1. gas-phase protolysis TiHCpCl2 + H2 → TiH2CpCl + HCl: PBE0-D3(BJ)//ωB97X-D3(BJ) (remark: the same calculation in ωB97M-V missed its lab check on activation energies; the saddle lies below the separated products) ΔH‡ (298 K, singlet path, vs. separated reactants) 162.9 kJ/mol
2. gas-phase reaction MoCp2 + SiF(OH)(OSiH3)2 → MoH(OSiF(OSiH3)2)Cp2, second reactant: a molecular model of a silanol beside a fluoride; surface modeled: silica: PW6B95-D3(BJ)//ωB97X-D3(BJ) (remark: not checked against measurements) ΔH‡ (298 K, singlet path, vs. separated reactants) 4.2 kJ/mol
3. gas-phase abstraction Rh(EtCp)(chd) + CH3 → Rh(cyclo[C(CHCH3)CHCHCHCH])(chd) + CH4, chd: 1,3-cyclohexadiene: r2SCAN-D4//ωB97X-D3(BJ) (remark: the same calculation in ωB97M-V missed its lab check on activation energies) activation enthalpy at 298 K relative to the separated reactants on the doublet surface 17.7 kJ/mol
4. vapor-phase conversion of IrH(PF3)4 and NH2 into Ir(PF3)4 and NH3 by an abstraction mechanism: PW6B95-D3(BJ)//ωB97X-D3(BJ) (remark: the same calculation in ωB97M-V missed its lab check on activation energies; strong spin-orbit coupling is left out) activation enthalpy at 298 K relative to the separated reactants on the doublet surface -9.4 kJ/mol